Calculated properties

TaNi$_{2}$Si$_{2}$ in I4/mmm | DFT-LDA | volume: 12.4 Å³/atom
NiAg$_{2}$Sn$_{2}$ in P-6m2 | r²SCAN | energy of formation: 0.01 eV/atom